Computed values

crystal; case; theory; remark; harm. freq. [cm^-1]; ω_harm (D in place of H) [cm^-1]
low-cristobalite SiO2(101) (single-silanol coverage: 4.9 nm⁻²); band of the torsion of OH bonded to Mo (one mode per cell) at the reacting site before the step O-MoCl3(OH)* + H2O → O-MoCl2(OH)2* + HCl (earlier: MoCl5 binds at O-H and loses Cl as HCl, then H2O replaces the grafted group's Cl with OH, releasing HCl), 1.6 nm² cell; r2SCAN+rVV10; "such values missed their lab check in r2SCAN+rVV10; less sure, as it couples to atoms that were held"; 784; 572